Calculated properties

| crystal | system | theory | remark | result |
|---|---|---|---|---|
| single Bi atom inserted into an organosilicate glass network (SiCOH) with a 2:3 ratio of methyl groups to Si atoms | mean over cells' lowest sites | r2SCAN | not checked against measurements; the glass is a bond-switching model | double donor level (2+/1+) above E_v 0.79 eV; donor level (1+/0) above E_v 2.64 eV; acceptor level (0/1−) above E_v 4.89 eV |
| HF + Si(NH2)3(NHSiF3) → SiF3(NH2) + SiF(NH2)3 (in water) | undissociated molecules at 1 mol/L in pure water, no explicit solvent | ωB97M-V/SMD//B3LYP-D4 | checked against only a few measurements; the continuum hydrates HF too weakly | ΔG at 25 °C -84.9 kJ mol⁻¹; electronic energy difference ΔE_el (products minus reactants) -67.7 kJ mol⁻¹ |
| Nb(110) with 3.3×10¹⁴ Br/cm² on its terrace | etch step *NbBr + *Br → NbBr2(g) (the Nb is an adatom, and takes Br from the terrace), 1.23 nm² cell | rev-vdW-DF2//r2SCAN+rVV10 | not checked against measurements; the open-shell product is less sure | overall activation energy with desorption included, taken as the largest climb from any state to a later one 5.50 eV |
| cyclic adsorbate cyclo[C(CH2CH3)CH2CH2CH2CH] on a Ru(10-15) slab | - | detailed balance with unit sticking on optB88-vdW//rev-vdW-DF2 | the same calculation in rev-vdW-DF2 missed its lab check on binding energies | log10 of the thermal desorption rate constant k_des in s⁻¹ at 200 °C -4.2; log10 of the thermal desorption rate constant k_des in s⁻¹ at 300 °C -0.3; log10 of the thermal desorption rate constant k_des in s⁻¹ at 400 °C 2.4 |